At the PBEsol level, SrMnSn (space group P4/nmm) (at 0.5 GPa) shows a magnetization M of 0.0 μ_B/atom.
According to r²SCAN, Co₂CrCuN (space group P4/mmm) has a magnetization M of 1.1 μ_B/atom.
According to PBE+U, Ag6NiO4 (space group P63mc) has a magnetization M of 0.0 μ_B/atom.
According to optB86b-vdW, URh2Si2 (space group I4/mmm) (+2.4% biaxial strain in the (110) plane) has a magnetization M of 0.0 μ_B/atom.